Calculated properties

Calculations on cristobalite-type boron orthophosphate ((001) in-plane biaxial strain of +1%) with PBEsol yield a modulus of rigidity (Hill average) of 58.88 GPa, a polycrystalline Young's modulus (Hill) of 130.0 GPa, a C11 of 144.6 GPa, a C12 of -40.18 GPa and a C13 of 40.63 GPa.
Calculations on rock-salt rubidium iodide with PET-OMAD-S (machine-learned potential) yield a modulus of rigidity (Hill average) of 4.97 GPa, a polycrystalline Young's modulus (Hill) of 12.95 GPa, a C11 of 25.90 GPa, a C12 of 3.55 GPa, a C44 of 2.68 GPa and a VRH Poisson's ratio of 0.304. Experimentally, it has a shear modulus of 5 GPa, a Young's modulus of 13 GPa (polycrystal, 298 K), a C11 of 25.56 GPa (cubic, single crystal, 300 K), a C12 of 3.7 GPa (295 K), a C44 of 2.9 GPa (rock-salt, single crystal, 300 K) and a Poisson's ratio of 0.303 (rock salt, 298 K, Hill average of measured single-crystal constants, ultrasonic pulse).
Calculations on NiAs-type PtSn [P63/mmc] (at 6 GPa) with PET-OMAD-S (machine-learned potential) yield a modulus of rigidity (Hill average) of 49.01 GPa, a polycrystalline Young's modulus (Hill) of 134.0 GPa, a C11 of 206.3 GPa, a C12 of 157.7 GPa, a C13 of 118.6 GPa and a C33 of 327.1 GPa.
Calculations on AlRh [R3̄m] with PET-OMAD-S (machine-learned potential) yield a modulus of rigidity (Hill average) of 99.10 GPa, a polycrystalline Young's modulus (Hill) of 253.3 GPa, a C11 of 299.4 GPa, a C12 of 135.8 GPa, a C44 of 112.7 GPa and a maximum zone-centre vibrational frequency of the computational cell of 313.7 1/cm.